Simulation summary

formula; space group; system; functional; result
TeSe₂; P2₁/c; -; r2SCAN+rVV10; effective mass of electrons 0.57 mₑ
La₄Ni₂In₅; P2/m; -; r2SCAN meta-GGA; "absorption cross section per unit volume of a small sphere in water from 400 to 700 nm 19 μm²/μm³; absorption cross section per unit volume of a small sphere in water from 700 to 1350 nm 5.4 μm²/μm³"
Ba₃Ce₂NpN₆; C2/m; -; r2SCAN meta-GGA; magnetic moment per atom 0.19 μB per atom
C21H23NO5S; P1; -; r2SCAN+rVV10; "nitrogen 2p occupation number per atom 3.5; occupied N 2p band center relative to the valence band maximum -4.90 eV; sulfur 3p occupation number per atom 3.9; occupied S 3p band center relative to the valence band maximum -2.33 eV"
Y₂ZnTe; R3̄m; -; r2SCAN+rVV10; "unscreened Drude ħω_p 3.40 eV; lowest bare plasma energy over all polarisations 2.80 eV; first (lowest) plasmon energy 14.27 eV; −ε′/ε″ (633 nm) 0.08; fraction of incident sunlight absorbed by an opaque specimen 55 %; T_lum (film thickness 10 nm) 50 %"
KCaSbI₆; P312; 121Sb Mössbauer spectroscopy; r2SCAN+rVV10; "Sb IS vs. InSb -8.57 mm/s; quadrupolar coupling constant at the Sb nucleus 0.10 mm/s; main component Vzz of the EFG tensor at Sb -0.23 ×10²¹ V/m²; (Vxx − Vyy)/Vzz at the Sb site 0.00"
La5Sn2OSe; P4/mmm; -; r2SCAN+rVV10; "shear modulus G 29.5 GPa; Young's modulus E 76.9 GPa; lateral contraction ratio ν 0.30; mass per unit volume 6.36 g/cc; bulk modulus under hydrostatic loading 64.0 GPa; universal anisotropic index 0.43"
Cs₃PdH₅; P4/mbm; -; r2SCAN shifted to the HSE06 gap; "refractive index n (λ → ∞) 1.81; ε∞ 3.29; real refractive index (589 nm) 1.88; zero-frequency electronic birefringence Δn(0) 0.028; birefringence Δn at 589 nm 0.026; Abbe's number 17"
Mg14TiCu; Amm2; -; r2SCAN meta-GGA; electron count per formula unit in the interstitial region 1.28
Zr₃NiPt₂ZnAl₂; Amm2; -; r2SCAN meta-GGA; ΔEf -0.91 eV per atom
CaCu3MnRu3O12; R-3; -; HSE06 hybrid DFT; calculated Eg 0.31 eV
Ti₂Ta; P6/mmm; -; r2SCAN meta-GGA; "free-carrier plasma frequency 3.55 eV; Fermi velocity vF (rms) 3.42 ×10⁵ m/s; ρ0λ product 14.4 ×10⁻¹⁶ Ω m²; lowest free-carrier plasma energy 3.20 eV; highest plasma frequency ωp in any direction 4.15 eV; resistivity–mean free path product along the best axis 11.2 ×10⁻¹⁶ Ω m²"